First-principles data

single interstitial Ag atom in a-Ti47N33O20, initial guess: largest voids, structure relaxed, mean across sites / r2SCAN (remark: this method missed its lab check; a learned potential made the glass; other atoms move most in some hops; some hops don't start from their lowest state; single hops understate the barrier to diffusion) / smallest single-jump activation barrier: 1.37 eV / insertion energy at the transition state of the easiest hop, with respect to bulk Ag: 3.84 eV
single interstitial La atom in a-Ta36Si14N50, initial guess: largest voids, structure relaxed, mean across sites / PBEsol on r²SCAN geometries (remark: the same calculation in r2SCAN missed its lab check; a learned potential made the glass; other atoms move most in some hops; the glass settled further at some sites; single hops understate the barrier to diffusion) / smallest single-jump activation barrier: 3.25 eV / insertion energy at the transition state of the easiest hop, with respect to bulk La: 1.18 eV
an extra In atom in amorphous TaN, relaxed from the largest voids, mean over sites / r2SCAN (remark: this method missed its lab check; a learned potential made the glass; single hops understate the barrier to diffusion) / smallest single-jump activation barrier: 3.51 eV / insertion energy at the transition state of the easiest hop, with respect to bulk In: 5.30 eV
single interstitial Ru atom in a-Ti37Al27C36, initial guess: largest voids, structure relaxed, mean across sites / PBEsol on r²SCAN geometries (remark: the same calculation in r2SCAN missed its lab check; a learned potential made the glass; the glass settled further at some sites; single hops understate the barrier to diffusion) / smallest single-jump activation barrier: 1.07 eV / insertion energy at the transition state of the easiest hop, with respect to bulk Ru: 0.17 eV
single interstitial Ir atom in a-ZrB2, initial guess: largest voids, structure relaxed, mean across sites / r2SCAN (remark: this method missed its lab check; a learned potential made the glass; some hops end in hardly any well; other atoms move most in some hops; single hops understate the barrier to diffusion) / smallest single-jump activation barrier: 2.25 eV / insertion energy at the transition state of the easiest hop, with respect to bulk Ir: 1.43 eV
single interstitial Zn atom in a-Ta4N5, initial guess: largest voids, structure relaxed, mean across sites / PBEsol on r²SCAN geometries (remark: the same calculation in r2SCAN missed its lab check; a learned potential made the glass; the glass settled further at some sites; single hops understate the barrier to diffusion) / smallest single-jump activation barrier: 0.91 eV / insertion energy at the transition state of the easiest hop, with respect to bulk Zn: 1.77 eV
single interstitial Rh atom in a-Ru50Ta50, initial guess: largest voids, structure relaxed, mean across sites / RPBE on r²SCAN geometries (remark: the same calculation in r2SCAN missed its lab check; a learned potential made the glass; other atoms move most in some hops; single hops understate the barrier to diffusion) / smallest single-jump activation barrier: 0.94 eV
single interstitial Ir atom in a-TaC, initial guess: largest voids, structure relaxed, mean across sites / RPBE on r²SCAN geometries (remark: the same calculation in r2SCAN missed its lab check; a learned potential made the glass; the glass settled further at some sites; other atoms move most in some hops; single hops understate the barrier to diffusion) / smallest single-jump activation barrier: 1.90 eV / insertion energy at the transition state of the easiest hop, with respect to bulk Ir: 1.22 eV